Simulation summary

With DFT-PBE, we obtain for AlOs2Si (Fm-3m, No. 225) an enthalpy of formation of -0.4 eV atom⁻¹.
With DFT (r2SCAN), we obtain for Tc2ReC (P-6m2, No. 187) an enthalpy of formation of -0.1 eV atom⁻¹.
With DFT (r2SCAN), we obtain for Y4N2Te3 (C2/m) an enthalpy of formation of -1.8 eV atom⁻¹.
With DFT (r2SCAN), we obtain for CoRb2H5 (P4/mmm, No. 123) an enthalpy of formation of -0.2 eV atom⁻¹.
Calculations on ThCuAsO (P4/nmm) with DFT (r2SCAN) yield an enthalpy of formation of -2.1 eV atom⁻¹.
With DFT (r2SCAN), we obtain for ZnCuRa2 (R3m, No. 160) an enthalpy of formation of -0.1 eV atom⁻¹.
Calculations on LaSI (Pmmn) with r²SCAN+D4 yield an enthalpy of formation of -2.2 eV atom⁻¹.
Calculations on ZnCuSe2 (I-42d, No. 122) with DFT (r2SCAN) yield an enthalpy of formation of -0.5 eV atom⁻¹.
With DFT (r2SCAN), we obtain for La3Sr2N3H4 (I4/mmm, No. 139) an enthalpy of formation of -1.0 eV atom⁻¹.
Calculations on chalcopyrite GaAlAs2 (I-42d) with optB86b-vdW yield an enthalpy of formation of -0.4 eV atom⁻¹.
Calculations on CdNa2SiO4 (I-42m, No. 121) with DFT (r2SCAN) yield an enthalpy of formation of -2.2 eV atom⁻¹.
With r²SCAN+rVV10, we obtain for HgBO2 (C2, No. 5) an enthalpy of formation of -1.7 eV atom⁻¹.
Calculations on AlAuAg7Cu2O2 (P3m1, No. 156) with r²SCAN+rVV10 yield an enthalpy of formation of -0.7 eV atom⁻¹.
Calculations on Ta2AgCsO6 (R3m, No. 160) with DFT (r2SCAN) yield an enthalpy of formation of -2.4 eV atom⁻¹.
Calculations on lead(II) pyrovanadate (P-1, No. 2) with r²SCAN+rVV10 yield an enthalpy of formation of -2.2 eV atom⁻¹. Measurements on Pb2V2O7 (P21/c) find a formation enthalpy of -509.9 kcal/mol, or -2.01 eV/atom (powder, 298.15 K, from the elements, solution calorimetry).
Calculations on PtZr (Cmcm, No. 63) with DFT-PBEsol yield an enthalpy of formation of -1.1 eV atom⁻¹. Measurements on it find a formation enthalpy of -190 kJ/mol, or -0.99 eV/atom.
With r²SCAN+U, we obtain for dimanganese trioxide (C2/c, No. 15) an enthalpy of formation of -2.0 eV atom⁻¹. Experimentally, Mn2O3 (bixbyite, Ia-3) has a formation enthalpy of -959 kJ/mol (298 K).
Calculations on Ru2Sc (Fd-3m, No. 227) with DFT (r2SCAN) yield an enthalpy of formation of -0.4 eV atom⁻¹.
Calculations on Cs2BiH (Pnma) with DFT (r2SCAN) yield an enthalpy of formation of -0.4 eV atom⁻¹.
With DFT (r2SCAN), we obtain for T2-Ta5SiB2 (I4/mcm, No. 140) an enthalpy of formation of -0.7 eV atom⁻¹.
Calculations on RuScNaH6 (F-43m, No. 216) with DFT (r2SCAN) yield an enthalpy of formation of -0.5 eV atom⁻¹.
Calculations on Al2RhV2 (I4/mmm, No. 139) with DFT (r2SCAN) yield an enthalpy of formation of -0.6 eV atom⁻¹.
Calculations on CsAcC2O6 (C2/c, No. 15) with DFT (r2SCAN) yield an enthalpy of formation of -2.3 eV atom⁻¹.
With r²SCAN+rVV10, we obtain for YLa6I (P-6m2, No. 187) an enthalpy of formation of -0.3 eV atom⁻¹.